Calculated properties

| Compound | Theory | Vth [V] | Channel sheet charge density [10¹²/cm²] |
|---|---|---|---|
| TiC/HfO2/SiO2 structure (t_HfO2 = 1.8 nm, t_SiO2 = 0.4 nm) whose cap, oxygen and contact planes respectively contain 1 Al, 2 N and 4 Al | drift-diffusion with the PBEsol barrier (HSE06 oxide band edges) | 0.328 | 7.53 |